DFT results

When the band of the skeletal bend at N bonded to two C, Hf and N (mixed with the skeletal bend at Hf bonded to two Cl, two N and two O; 2 modes per cell) at the reacting site after the step O-HfCl3* + Me2NNH2 → O-HfCl2(NHNMe2)* + HCl (earlier: HfCl4 binds at O-H and loses Cl as HCl) on α-cristobalite SiO2(101) with 4.9 single silanols per nm² (1.6 nm² cell) is calculated with PBEsol (remark: such values missed their lab check in r2SCAN+rVV10; the product may have lower forms), the intensity-weighted harmonic frequency ΣI_iω_i/ΣI_i is 464 cm⁻¹.